[MACE-MPA-0 (machine-learned potential)] LaAg₂Al₃ (P6/mmm): single-crystal elastic constant C44 = 49.35 GPa, Voigt-Reuss-Hill Poisson ratio ν_VRH = 0.279, polycrystalline longitudinal sound velocity = 4.864 km/s, polycrystalline transverse sound velocity = 2.695 km/s, elastic-constant Debye temperature TD = 329.0 K
[SevenNet-0 (machine-learned potential)] LiGaS₂ (R3m): single-crystal elastic constant C44 = 11.13 GPa